Calculated properties

DFT-HSE06 predicts that ordered InP0.375Sb0.625 [Cm] (Cm order with 29% unlike pairs) has a calculated lowest direct bandgap of 0.343 eV.
r²SCANh predicts that NbLi3S2Se2 [Cmm2] has a calculated lowest direct bandgap of 3.734 eV.